Crystal & System & Theory & Remark & Change in the same atom's Ti 2p binding energy on introducing the defect [eV] \\
\hline
metal-insulator-metal stack of monoclinic (010) ZrO2 with (001) TiN electrodes and an additional oxygen dose of 5.5 × 10¹⁴ atoms/cm² & Ti atom (bonded to 1 O at 1.83 Å, 4 N at 1.95 to 2.23 Å and 1 F at 2.36 Å; bonded to the added F; in the electrode's outer plane) at F on N's site (in the electrode's outer plane) in a stack & LAK ΔSCF on r²SCAN geometries & atoms' shifts narrowly missed their lab check; one small model of the interface & -0.24 \\